Computed values

With TASK, we obtain for interstitial H near the interface of orthorhombic HfO2(100) on amorphous SiO2 (0.7 Å into the amorphous SiO2 from interface 1, bonded to 1 O at charge +1, bonded to 1 Si at charge -1) (remark: one site in one model; one charge is only metastable; the same calculation in HSE06 missed its lab check) a transition level above valence band of orthorhombic HfO2 (+1/0) of 6.78 eV.